Crystal; Symmetry; Case; Theory; γ_surf [J/m2]
antifluorite K2O; Fm-3m; (110) surface, 4.5 Å film; r2SCAN+D3(BJ)-ATM; 0.41
rock-salt magnesium sulphide; -; (001) slab, slab thickness = 15.5 Å; AM05; 0.50